Computed values

| compound | case | theory | bond length N-O (at the defect) [Å] |
|---|---|---|---|
| bixbyite indium sesquioxide | substitutional titanium on the indium site adjacent to substitutional nitrogen on the oxygen site, C1 geometry, q = +3 | HSE06 at r²SCAN's lattice | 1.334 |